Computed values

TiSn3S6Te2 (space group P3m1), -1.5% uniaxial strain along [11-20]; r2SCAN+D3(BJ); cell volume per atom 24.1 Å³ per atom
ordered Rb0.5K1.5NaAs (space group No. 156), -3% strain along the [11-20] axis, no transverse cell relaxation; TPSS; calculated lowest direct band-gap energy E_dir 0.263 eV